According to optB88-vdW//r²SCAN+rVV10, the reaction Mo(CO)6 → Mo(CO)5* + CO at a full inhibitor layer of benzenethiol (bound by PhSH + OH* → C6H5S* + H2O; 2.7 per nm²) on amorphous Al2O3 with 7.2 OH/nm² (1.11 nm² supercell) (remark: not checked against measurements; one patch of a glass that a learned potential made; the slab has a lower form) has a ΔE, separated reactants → adsorbed products of 1.37 eV and a reaction energy between isolated reactants and isolated products of 1.09 eV.
According to r2SCAN meta-GGA, an In atom (with a share of the trapped electrons; neighbours O at 2.10, 2.16, 2.28 and 2.45 Å; nearest metal Ga at 2.55 Å; 4.36 Å from the defect) at an O vacancy holding one H (charge -1; as H on metal; the missing O was bonded to 1 In, 1 Ga and 1 Zn; nearest metals In at 2.0 Å, Zn at 2.1 Å, Ga at 2.6 Å, Ga at 3.2 Å and Zn at 3.5 Å) in a-In–Ga–Zn–O with cation ratio In:Ga:Zn = 1:2:1 (remark: such values missed their lab check, which had only other elements; a learned potential made the glass; metals trap two of the electrons, and in HSE06 such forms are almost never as stable as charge +1; includes a lasting rearrangement of the glass) has a ¹¹⁵In quadrupolar coupling constant C_Q of -375 MHz and an asymmetry parameter of the nuclear quadrupole interaction of 0.53.
At the ωB97M-V//ωB97X-D3(BJ) level, the gas-phase ligand exchange MoF6 + SiH3N(CH3)2 → Mo(N(CH3)2)F5 + SiH3F shows an Eckart tunneling coefficient of the highest-lying transition state at 100 °C of 1, an Eckart tunneling coefficient of the highest-lying transition state at 200 °C of 1, an Eckart tunneling coefficient of the highest-lying transition state at 300 °C of 1 and an Eckart tunneling coefficient of the highest-lying transition state at 400 °C of 1.
At the r²SCAN+rVV10 level, tricarbonyl(2,3-dimethylbutadiene)ruthenium adsorbed on clean Co(0001) (0.84 nm² supercell) shows an E_ads of the molecule (negative = bound) of -2.81 eV.
At the r2SCAN meta-GGA level, nickel-doped ZrO2, monoclinic P21/c polymorph, 9.38% cation-site substitution, 4.69% of O sites vacant as compensation (fully relaxed, single Zr29Ni3O61 SQS) (remark: not checked against measurements) shows a min(a_pc, b_pc, c_pc) of 5.159 angstrom, an intermediate axis length of the pseudocubic unit cell of 5.181 angstrom and a max(a_pc, b_pc, c_pc) of 5.324 angstrom.
At the rev-vdW-DF2//r²SCAN+rVV10 level, the etch step (*Si)2CF2 + F2(g) → (*Si)CF3 + *SiF (F2 breaking the C-Si back bond; once the site has reacted with 1 F2; C in place of the reacting Si atom) on F/Si(100)-(2×1) with F-Si-Si-F dimers (1.18 nm² surface cell) (remark: not checked against measurements) shows a reaction energy from separated reactants to product of -5.56 eV and a reaction energy from separated reactants to product at the most favorable site found of -6.06 eV.
According to PBE0-D3(BJ)//ωB97X-D3(BJ), the gas-phase dissociative ionization e⁻ + CF3SO3H → CF2SO2OH⁺ + F + 2 e⁻ (parent molecule: trifluoromethanesulfonic acid) (remark: not checked against measurements) has a thermodynamic energy threshold E_thr at 0 K of 14.10 eV.
According to detailed balance with unit sticking on r²SCAN+rVV10//rev-vdW-DF2, CO adsorbed on Co/Si-terminated CoSi(100) (remark: the same calculation in rev-vdW-DF2 missed its lab check on binding energies; the slab's lower magnetic state isn't used) has a log10 of the thermal desorption rate constant k_des in s⁻¹ at 200 °C of -7.5, a log10 of the thermal desorption rate constant k_des in s⁻¹ at 300 °C of -3.5 and a log10 of the thermal desorption rate constant k_des in s⁻¹ at 400 °C of -0.7.
At the harmonic transition-state theory on optB88-vdW//rev-vdW-DF2 level, the reaction Ru(PhEt)(chd)* → Ru(cyclo[CH2CHCHCHCHCH])(PhEt)* + H* on Ru(0001) precovered with 0.6 PhEt per nm² (1.59 nm² cell, PhEt: ethylbenzene, chd: 1,3-cyclohexadiene) (remark: the same calculation in rev-vdW-DF2 missed its lab check on clean surfaces' barriers; may be too fast, as any rise to the separated fragments isn't counted) shows a log10 k_fwd (s⁻¹) at 200 °C of 4.6, a log10 k_fwd (s⁻¹) at 300 °C of 6.0 and a log10 k_fwd (s⁻¹) at 400 °C of 7.1.
At the harmonic transition-state theory on rev-vdW-DF2 level, the reaction Rh(Cp)* + O* → Rh(cyclo[CCHCHCHCH])* + OH* on Rh(211) (remark: this method missed its lab check on barriers) shows a log₁₀(k_1/s⁻¹), forward step, per site with θ = 1 for each adsorbed reactant, T = 200 °C of 1.0, a log₁₀(k_1/s⁻¹), forward step, per site with θ = 1 for each adsorbed reactant, T = 300 °C of 3.1, a log₁₀(k_1/s⁻¹), forward step, per site with θ = 1 for each adsorbed reactant, T = 400 °C of 4.6 and a log10 k_b (s⁻¹ per site, unit coverages) at 300 °C of 3.2.
According to RPA+rSE@PBEsol//r²SCAN+rVV10, SiMe3(NMe2) adsorbed on bare monoclinic HfO2(001) (coverage 0.95 per nm², intact) (remark: not checked against measurements; the surface is metastable, as it has a lower form; a bond of the surface opens) has an adsorption energy (negative if bound) of -1.60 eV.
At the r2SCAN meta-GGA level, Hf0.5Zr0.5O2 in the tetragonal P42/nmc phase with 6.25% tin substitution on the cation sublattice (on a (111) polar-phase template at 0% epitaxial strain, in its own energetically favored orientation, one Hf15Zr15Sn2O64 quasirandom configuration) (remark: not checked against measurements) shows a min(a_pc, b_pc, c_pc) of 5.079 angstrom, an intermediate axis length of the pseudocubic unit cell of 5.086 angstrom and a max(a_pc, b_pc, c_pc) of 5.251 angstrom.
At the PBEsol on r²SCAN+rVV10 geometries level, (001)-oriented polar orthorhombic Hf0.5Zr0.5O2 (space group Pca2_1) between short-circuited (0001)-oriented zirconium electrodes (8 cation layers, ordered alloy, hcp Zr strained to match the film, abrupt interfaces, single domain, polarization referenced to cubic fluorite) (remark: not checked against measurements; the electrode is strained by up to 6.6%; an electrode reconstructed) shows an E_⊥ in the film (normal to the film plane, negative if opposing P) of 2.5 MV/cm.
According to HSE06 on r²SCAN geometries, an In atom (neighbours O at 2.08, 2.08, 2.09 and 2.16 Å; nearest metal In at 3.17 Å; 2.12 Å from the defect) at an O vacancy (charge +1; the missing O was bonded to 3 In; nearest metals In at 1.9 Å, In at 2.1 Å, In at 2.2 Å, Zn at 3.5 Å and Zn at 3.6 Å) in a-InZnO (In:Zn = 2:1) (remark: a learned potential made the glass; the structure isn't a minimum in HSE06; it may ionize in a larger cell; this form is never the stable one in HSE06) has a s-orbital spin population in the atom's PAW sphere of 0.020 electrons, a p component of the local spin magnetization in the PAW sphere of 0.012 electrons and a d-orbital spin population in the atom's PAW sphere of 0.006 electrons.
At the r²SCAN + one-dimensional multiphonon theory with HSE06 coupling level, a tungsten interstitial defect (W_i) in wurtzite GaN (total magnetic moment 1 μB for q = +5 and 0 μB for q = +4) (remark: an unsure charge correction; one charge would lose its carrier to a band; other routes probably dominate; such values missed their lab check badly, and real capture can be far faster) shows a direct multiphonon-emission cross section for conduction-band electron capture at 300 K, q = +5 of 2e-24 cm².
At the transition-state theory on r²SCAN+rVV10 level, one N2 molecule in Si36N22C28H54 model of a-SiCN:H at 39 at% H (at the bottleneck of one cell, ring of 12 Si, 5 C and 7 N atoms, centered 1.42 Å from the nearest atom of the unperturbed glass, shortest contact N–H 2.06 Å) (remark: not checked against measurements; the glass is a bond-switching model; uncertain by an order of magnitude or more; a real film may be far more permeable) shows a log₁₀[P/(mol m⁻¹ s⁻¹ Pa⁻¹)] (that cell, dilute gas, 25 °C) of -40.6, a log₁₀[P/(mol m⁻¹ s⁻¹ Pa⁻¹)] (that cell, dilute gas, 200 °C) of -31.3 and a log₁₀[P/(mol m⁻¹ s⁻¹ Pa⁻¹)] (that cell, dilute gas, 400 °C) of -26.5.